DFT results

[rev-vdW-DF2] surface reaction CHC(ads) → CH(ads) + C(ads) on oxygen-covered Ru(0001) (3.9 O atoms/nm²), 1.02 nm² cell (remark: not checked against measurements): ΔrE for separately adsorbed species = 0.27 eV
[rev-vdW-DF2//r2SCAN+rVV10] amorphous SiO2 with 4.1 OH per nm², reaction O-H* + acetone → O-(acetone·H)*, 1.45 nm² cell (remark: not checked against measurements; one patch of a glass that a learned potential made; the slab has a lower form): reaction energy to the adsorbed products relative to the separated reactants (annealed surface) = -0.50 eV
[RPBE//rev-vdW-DF2] surface reaction HCOOH_ads → COOH_ads + H_ads on Mo(110) with 10.7 × 10¹⁴ cm⁻² of preadsorbed F, 1.12 nm² cell (remark: not checked against measurements; the layer rearranges into a higher form than its reference, and a lower one may exist; the layer has a lower arrangement that the search missed): ΔrE for separately adsorbed species = -0.78 eV